Simulation summary

Compound & Symmetry & System & Functional & Remark & Result \\
\hline
orthorhombic Sc$_4$GeS$_2$ & Cmcm, #63 & dilute-limit Rh incorporation & DFT (r2SCAN) & it replaces Ge; with a chemical potential of -2.45 eV for the replaced atom & E$_{sol}$ relative to the pure solute element -1.86 eV \\
hexagonal Cu$_3$Sn & P6$_3$/mmc, #194 & dilute-limit Si incorporation & DFT (r2SCAN) & it replaces Sn; with a chemical potential of 0.0 eV for the replaced atom & E$_{sol}$ relative to the pure solute element -0.03 eV \\
orthorhombic Pd$_3$S & Cmcm, #63 & dilute-limit Cu incorporation & DFT (r2SCAN) & it replaces Pd; with a chemical potential of -0.06 eV for the replaced atom & E$_{sol}$ relative to the pure solute element 0.13 eV \\
copper & - & dilute-limit Ga incorporation & DFT (r2SCAN) & it replaces Cu & E$_{sol}$ relative to the pure solute element -0.36 eV; enthalpy of solution at saturation 0.08 eV; solute misfit volume 2.6 Å³ per solute atom; vacancy–solute binding energy at the most strongly binding neighbor site 0.15 eV \\
cubic YMgCu$_4$ & F$\bar{4}$3m, #216 & dilute-limit Mo incorporation & DFT (r2SCAN) & it replaces Cu; with a chemical potential of -0.24 eV for the replaced atom & E$_{sol}$ relative to the pure solute element 1.40 eV \\
rocksalt scandium monosulfide & Fm$\bar{3}$m, #225 & dilute-limit Al incorporation & DFT (r2SCAN) & it replaces S; with a chemical potential of -4.1 eV for the replaced atom & E$_{sol}$ relative to the pure solute element 0.09 eV \\
orthorhombic Mo$_2$RuB$_2$ & Pnnm, #58 & dilute-limit Ga incorporation & DFT (r2SCAN) & it replaces Ru; with a chemical potential of 0.0 eV for the replaced atom & E$_{sol}$ relative to the pure solute element 0.55 eV \\
SrRuO3 & I4/mcm & dilute Co solute & DFT (r2SCAN) & it replaces Ru; with a chemical potential of -1.12 eV for the replaced atom & E$_{sol}$ relative to the pure solute element -1.93 eV \\